According to G₀W₀@r²SCAN, InGaS3 (space group Cc) has a calculated direct–fundamental quasiparticle gap difference (G₀W₀, electron–hole interaction neglected) of 0.00 eV.
At the r²SCAN+rVV10 level, ZrMnP2S (space group Pbcm) (remark: the magnetic order is undecided) shows a net magnetic moment μ of 0.61 μB/atom.
According to DFT-r2SCAN, Hf5C2 (space group P-3m1) has an E_form of -0.63 eV per atom.
In experiments on SrO2 (I4/mmm), the formation enthalpy is -153.6 kcal/mol (298 K). At the DFT-r2SCAN level, strontium peroxide (SrO2) (space group Cmmm) shows an E_form of -1.97 eV per atom.